Calculated properties

DFT-PBEsol run on ZrSiGe2 (R3m) finished: average Fermi velocity = 2.030 10⁵ m/s
DFT-PBE run on rock-salt CdSe finished: average Fermi velocity = 4.278 10⁵ m/s
DFT-PBE run on hexagonal tungsten nitride WN (P63mc) (remark: doubtful) finished: average Fermi velocity = 3.869 10⁵ m/s
DFT (LDA) run on orthorhombic intermetallic AuAg3 (Cmmm) (remark: doubtful) finished: average Fermi velocity = 11.36 10⁵ m/s